{"formula": "orthorhombic Cs2HgPb", "sg": "Cmcm, no. 63", "case": "start: r²SCAN", "xc": "GW (G0W0 from r2SCAN)", "theoretical electronic band gap [eV]": 0.8}
{"formula": "LiZnCo4Mo2N8", "sg": "P-42m", "xc": "DFT-r2SCAN", "theoretical electronic band gap [eV]": 0.0}
{"formula": "orthorhombic Sc2AlN3", "sg": "Imm2, no. 44", "xc": "DFT-r2SCAN", "theoretical electronic band gap [eV]": 0.3}
{"formula": "La5YGe4", "sg": "I-4", "xc": "DFT-r2SCAN", "theoretical electronic band gap [eV]": 0.0}
{"formula": "hexagonal aluminium phosphate (AlPO4)", "sg": "P6_222, no. 180", "observed": "AlPO4 (phase not stated): optical gap 8.1 eV", "xc": "DFT-r2SCAN", "theoretical electronic band gap [eV]": 6.2}
{"formula": "tetragonal Rb2K3Ag4TbCu4F32", "sg": "P4, no. 75", "case": "start: r²SCAN", "xc": "GW (G0W0 from r2SCAN)", "remark": "4f levels left out", "theoretical electronic band gap [eV]": 5.3}
{"formula": "Cs10MoAs14O3SI2", "sg": "P1", "xc": "r2SCAN+rVV10", "theoretical electronic band gap [eV]": 0.8}
{"formula": "tetragonal ScNbSe4", "sg": "P4_122, no. 91", "xc": "r2SCAN+rVV10", "theoretical electronic band gap [eV]": 0.1}